{"compound": "aqueous scission of the molybdenum–oxygen bond in MoO₂(OH)-OMoO₂OH (a molecular model for MoO₃) by HF in the presence of H₃O⁺", "system": "3 further explicit waters, etchant at 1 mol/L, its parts already together, a path on which the metal first binds the new group", "method": "r2SCAN-D4/SMD//B3LYP-D4", "remark": "this method missed its lab check; includes the metal's uptake of water; the metal may hold too few waters; forms with a further bridge, which can be much lower, were left out", "Gibbs free energy of the reactant complex relative to the separated reactants at 25 °C [kJ/mol]": 29.0, "ΔG(INT1) at 25 °C relative to separated reactants (scissile bond intact, incoming non-water ligand coordinated to the metal) [kJ/mol]": -1.7, "free energy of the hydrogen-transfer transition state TS2 with respect to the isolated reactants at 25 °C [kJ/mol]": 10.8, "ΔG(IM2) relative to isolated reactants (bond unbroken, new metal-bound group other than H₂O, T = 25 °C) [kJ/mol]": 14.2, "relative free energy of the product complex (PC) at 25 °C, with the sum of the isolated reactants set to zero [kJ/mol]": 20.6}
{"compound": "aqueous reaction in which water, with the aid of H₃PO₄, breaks the Si-F bond on post-halogen-etch silicon (modeled as the cluster Si(SiH₃)₃-F)", "system": "3 further explicit waters, etchant at 1 mol/L, direct path with no adduct", "method": "LC-ωPBE-D3(BJ)/SMD//B3LYP-D4", "remark": "this method missed its lab check", "Gibbs free energy of the reactant complex relative to the separated reactants at 25 °C [kJ/mol]": 16.7, "relative Gibbs energy of the TS at 25 °C (Si-O formation, Si-F cleavage and 4 H transfers, separated reactants = 0) [kJ/mol]": 66.6, "relative free energy of the product complex (PC) at 25 °C, with the sum of the isolated reactants set to zero [kJ/mol]": 21.3}
{"compound": "the aqueous cleavage of the Ge-H bond of Ge(SiH3)F2-H (a cluster model of SiGe) by F⁻", "system": "3 further explicit waters, etchant at 1 mol/L, associative path", "method": "ωB97M-V/SMD//B3LYP-D4", "remark": "this method missed its lab check", "Gibbs free energy of the reactant complex relative to the separated reactants at 25 °C [kJ/mol]": 33.1, "ΔGIM relative to the sum of the isolated reactants (adduct intermediate, T = 25 °C) [kJ/mol]": 4.9, "Gibbs energy of the second transition state relative to the separated reactants (Ge-O forms, Ge-H breaks and 3 H transfers, 25 °C) [kJ/mol]": 138.2, "relative free energy of the product complex (PC) at 25 °C, with the sum of the isolated reactants set to zero [kJ/mol]": -28.7}
{"compound": "aqueous cleavage of the Si-H bond of Si(OSiH3)2(SiH3)-H (a cluster model of silicon's native oxide) by water", "system": "3 further explicit waters, in pure water, associative path", "method": "r2SCAN-D4/SMD//B3LYP-D4", "remark": "this method missed its lab check", "Gibbs free energy of the reactant complex relative to the separated reactants at 25 °C [kJ/mol]": 26.9, "ΔG‡(TS1) relative to separated reactants (Si–O formation + 2 H transfers, 25 °C) [kJ/mol]": 72.2, "ΔGIM relative to the sum of the isolated reactants (adduct intermediate, T = 25 °C) [kJ/mol]": 65.0, "ΔG(separated reactants → TS2) at 25 °C (2 H transfers with Si–H bond breaking) [kJ/mol]": 73.0, "relative free energy of the product complex (PC) at 25 °C, with the sum of the isolated reactants set to zero [kJ/mol]": -82.3}
{"compound": "the aqueous cleavage of the Ge-F bond of Ge(OH)3-F by HCl", "system": "3 further explicit waters, etchant at 1 mol/L, its parts already together, associative path", "method": "r2SCAN-D4/SMD//B3LYP-D4", "remark": "this method missed its lab check", "Gibbs free energy of the reactant complex relative to the separated reactants at 25 °C [kJ/mol]": 10.7, "relative Gibbs energy of TS1 (Ge-Cl formation, 25 °C, separated reactants taken as zero) [kJ/mol]": 16.0, "ΔGIM relative to the sum of the isolated reactants (adduct intermediate, T = 25 °C) [kJ/mol]": 0.7, "ΔG(TS2, Ge–F cleavage + H transfer) vs. separated reactants at 25 °C [kJ/mol]": 26.5, "relative free energy of the product complex (PC) at 25 °C, with the sum of the isolated reactants set to zero [kJ/mol]": 11.4}
{"compound": "the aqueous cleavage of the Si-N bond of Si(OH)3-NHCH3 (a cluster model of SiCN) by HF2⁻", "system": "3 further explicit waters, etchant at 1 mol/L, associative path", "method": "ωB97M-V/C-PCM//B3LYP-D4", "remark": "this method missed its lab check", "Gibbs free energy of the reactant complex relative to the separated reactants at 25 °C [kJ/mol]": 0.0, "relative Gibbs energy of TS1 (Si-F formation, 25 °C, separated reactants taken as zero) [kJ/mol]": 28.6, "ΔGIM relative to the sum of the isolated reactants (adduct intermediate, T = 25 °C) [kJ/mol]": -30.3, "Gibbs free energy of TS2 (Si–N bond cleavage) relative to the separated reactants at 25 °C [kJ/mol]": -19.6, "relative free energy of the product complex (PC) at 25 °C, with the sum of the isolated reactants set to zero [kJ/mol]": -47.0}
{"compound": "OH⁻-induced splitting of ScF₂(H₂O)-OSc(OH)₂(H₂O) (Sc₂O₃ model cluster) at its Sc–O bond under aqueous conditions", "system": "3 further explicit waters, etchant at 1 mol/L, hydrolysis", "method": "ωB97M-V/SMD//B3LYP-D4", "remark": "this method missed its lab check; includes the metal's uptake of water; the metal may hold too few waters; forms with a further bridge, which can be much lower, were left out", "Gibbs free energy of the reactant complex relative to the separated reactants at 25 °C [kJ/mol]": -110.2, "relative Gibbs free energy of the Sc–O cleavage TS at 25 °C (separated reactants = 0) [kJ/mol]": -55.1, "relative free energy of the product complex (PC) at 25 °C, with the sum of the isolated reactants set to zero [kJ/mol]": -64.4}
{"compound": "silicon nitride wet-etch step in which aqueous H₃O⁺ breaks the Si-N bond of the model cluster Si(OH)₃-N(SiH₃)₂ by acid hydrolysis", "system": "3 further explicit waters, etchant at 1 mol/L, associative path", "method": "PBE0-D3(BJ)/SMD//B3LYP-D4", "remark": "this method missed its lab check", "Gibbs free energy of the reactant complex relative to the separated reactants at 25 °C [kJ/mol]": 23.0, "relative Gibbs energy of TS1 (Si-O formation, 25 °C, separated reactants taken as zero) [kJ/mol]": 74.0, "ΔGIM relative to the sum of the isolated reactants (adduct intermediate, T = 25 °C) [kJ/mol]": 58.6, "ΔG(TS2, Si–N cleavage + H transfer) vs. separated reactants at 25 °C [kJ/mol]": 61.6, "relative free energy of the product complex (PC) at 25 °C, with the sum of the isolated reactants set to zero [kJ/mol]": 1.7}
{"compound": "H₂O₂-induced oxidation in water of the Ge–Si linkage in a Ge(SiH₃)₂(OH)–SiH₃ cluster representing SiGe", "system": "3 further explicit waters, etchant at 1 mol/L, multistep oxidation", "method": "r2SCAN-D4/SMD//B3LYP-D4", "remark": "this method missed its lab check", "Gibbs free energy of the reactant complex relative to the separated reactants at 25 °C [kJ/mol]": 13.3, "ΔG‡(TS1) relative to separated reactants (Si–O formation + 2 H transfers, 25 °C) [kJ/mol]": 62.4, "IM1 Gibbs energy minus the sum of the isolated reactant Gibbs energies (bond unbroken, T = 25 °C) [kJ/mol]": 52.3, "Gibbs free energy of TS2 (Ge–Si bond cleavage) relative to the separated reactants at 25 °C [kJ/mol]": 64.0, "Gibbs free energy of the second intermediate (bond cleaved, nothing in its place) relative to the separated reactants at 25 °C [kJ/mol]": 49.9, "Gibbs energy of the third transition state relative to the separated reactants (Ge-O forms, O-O breaks and 2 H transfers, 25 °C) [kJ/mol]": 67.0}
{"compound": "the aqueous cleavage of the Si-F bond of Si(OH)3-F by water", "system": "3 further explicit waters, in pure water, associative path", "method": "ωB97M-V/C-PCM//B3LYP-D4", "remark": "this method missed its lab check", "Gibbs free energy of the reactant complex relative to the separated reactants at 25 °C [kJ/mol]": 7.1, "ΔG‡(TS1) relative to separated reactants (Si–O formation + 2 H transfers, 25 °C) [kJ/mol]": 71.1, "ΔGIM relative to the sum of the isolated reactants (adduct intermediate, T = 25 °C) [kJ/mol]": 51.2, "Gibbs free energy of TS2 (Si–F bond cleavage) relative to the separated reactants at 25 °C [kJ/mol]": 84.7, "relative free energy of the product complex (PC) at 25 °C, with the sum of the isolated reactants set to zero [kJ/mol]": 30.6}
{"compound": "GeHF₂-GeH₃ + HF reaction in water (Ge-Ge cleavage, Ge cluster model)", "system": "3 further explicit waters, etchant at 1 mol/L, associative path", "method": "LC-ωPBE-D3(BJ)/SMD//B3LYP-D4", "remark": "this method missed its lab check", "Gibbs free energy of the reactant complex relative to the separated reactants at 25 °C [kJ/mol]": 32.4, "free energy of intermediate 1 (adduct) at 25 °C with respect to the separated reactants [kJ/mol]": 26.1, "second-intermediate free energy referenced to the free reactants (bond broken, entering group bonded to the centre, 25 °C) [kJ/mol]": 172.0, "relative free energy of the product complex (PC) at 25 °C, with the sum of the isolated reactants set to zero [kJ/mol]": 22.0}
{"compound": "H₃O⁺-mediated Si–O bond hydrolysis in Si(OH)₂F–OSi(OH)₃ (SiO₂ cluster model) in aqueous solution", "system": "3 further explicit waters, etchant at 1 mol/L, associative path", "method": "PBE0-D3(BJ)/SMD//B3LYP-D4", "remark": "this method missed its lab check; probably too high, as the hydronium must stay beside the bond", "Gibbs free energy of the reactant complex relative to the separated reactants at 25 °C [kJ/mol]": 15.8, "relative Gibbs energy of TS1 (Si-O formation, 25 °C, separated reactants taken as zero) [kJ/mol]": 63.4, "free energy of intermediate 1 (adduct) at 25 °C with respect to the separated reactants [kJ/mol]": 55.2, "ΔG of the second intermediate vs. separated reactants (adduct, 25 °C) [kJ/mol]": 73.1, "Gibbs energy of the third reaction intermediate (adduct) minus the summed Gibbs energies of the individual reactants at 25 °C [kJ/mol]": 75.6, "relative free energy of the product complex (PC) at 25 °C, with the sum of the isolated reactants set to zero [kJ/mol]": 44.0}
{"compound": "the aqueous cleavage of the Al-O bond of Al(OH)2(H2O)-OAl(OH)2(H2O) (a cluster model of Al2O3) by acetic acid", "system": "3 further explicit waters, etchant at 1 mol/L, a path on which the metal first binds the new group", "method": "ωB97M-V/SMD//B3LYP-D4", "remark": "this method missed its lab check; includes the metal's uptake of water; the metal may hold too few waters; forms with a further bridge, which can be much lower, were left out", "Gibbs free energy of the reactant complex relative to the separated reactants at 25 °C [kJ/mol]": -7.9, "relative Gibbs energy of TS1 (Al-O bond forming and H transfer, 25 °C, separated reactants taken as zero) [kJ/mol]": 16.1, "free energy at 25 °C of the intermediate with the bond unbroken and a new non-aqua ligand on the metal centre, relative to the isolated reactants [kJ/mol]": -33.2, "Gibbs free energy of TS2 (Al–O bond cleavage) relative to the separated reactants at 25 °C [kJ/mol]": 21.5, "relative free energy of the product complex (PC) at 25 °C, with the sum of the isolated reactants set to zero [kJ/mol]": -6.6}
{"compound": "Si-H bond cleavage in SiH(SiH₃)₂-H (Si cluster model) by aqueous HF", "system": "3 further explicit waters, etchant at 1 mol/L, associative path", "method": "LC-ωPBE-D3(BJ)/SMD//B3LYP-D4", "remark": "this method missed its lab check", "Gibbs free energy of the reactant complex relative to the separated reactants at 25 °C [kJ/mol]": 28.2, "ΔG‡(TS1) relative to separated reactants (Si–F formation + 2 H transfers, 25 °C) [kJ/mol]": 89.0, "ΔGIM relative to the sum of the isolated reactants (adduct intermediate, T = 25 °C) [kJ/mol]": 89.3, "relative free energy of the product complex (PC) at 25 °C, with the sum of the isolated reactants set to zero [kJ/mol]": -24.6}
{"compound": "the aqueous cleavage of the Si-C bond of SiF3-CH3 (a cluster model of a low-k organosilicate) by acid hydrolysis with H3O⁺", "system": "4 further explicit waters, etchant at 1 mol/L, associative path", "method": "ωB97M-V/SMD//B3LYP-D4", "remark": "this method missed its lab check; probably too high, as the hydronium must stay beside the bond", "Gibbs free energy of the reactant complex relative to the separated reactants at 25 °C [kJ/mol]": 30.8, "relative Gibbs energy of TS1 (Si-O bond forming and H transfer, 25 °C, separated reactants taken as zero) [kJ/mol]": 77.6, "ΔGIM relative to the sum of the isolated reactants (adduct intermediate, T = 25 °C) [kJ/mol]": 68.0, "Gibbs energy of the second transition state relative to the separated reactants (Si-O forms, Si-C breaks and H transfer, 25 °C) [kJ/mol]": 170.6, "relative free energy of the product complex (PC) at 25 °C, with the sum of the isolated reactants set to zero [kJ/mol]": -38.6}
{"compound": "H₂PO₄⁻-induced splitting of Si(OSiH₃)₂F-OSiH₃ (SiO₂ model cluster) at its Si–O bond under aqueous conditions", "system": "3 further explicit waters, etchant at 1 mol/L, associative path", "method": "r2SCAN-D4/SMD//B3LYP-D4", "remark": "this method missed its lab check", "Gibbs free energy of the reactant complex relative to the separated reactants at 25 °C [kJ/mol]": 30.6, "ΔGIM relative to the sum of the isolated reactants (adduct intermediate, T = 25 °C) [kJ/mol]": 16.5, "ΔG(TS2, Si–O cleavage + H transfer) vs. separated reactants at 25 °C [kJ/mol]": 36.2, "relative free energy of the product complex (PC) at 25 °C, with the sum of the isolated reactants set to zero [kJ/mol]": 17.9}